[LAK on r2SCAN geometries] Ga2O3 in the amorphous phase, Ga atom (neighbours O at 1.82, 1.86, 1.86 and 1.87 Å; nearest metal Ga at 3.11 Å; 4.95 Å from the defect) at an O vacancy with one H 2.1 Å away (charge 0; as H on metal; the missing O was bonded to 3 Ga; the metals nearest to the vacant site are Ga at 1.1 Å, Ga at 1.8 Å, Ga at 3.0 Å, Ga at 3.5 Å and Ga at 3.7 Å) (remark: not checked against measurements; a learned potential made the glass; the isotropic part lacks core polarization; this form is never the stable one in HSE06): isotropic hyperfine coupling a_iso of gallium-69 = 11.6 MHz, principal hyperfine parameter Aii(⁶⁹Ga), smallest by absolute value = 10.9 MHz, ⁶⁹Ga HFC tensor principal value of intermediate magnitude = 11.1 MHz, largest-magnitude principal component of the gallium-69 hyperfine interaction = 12.7 MHz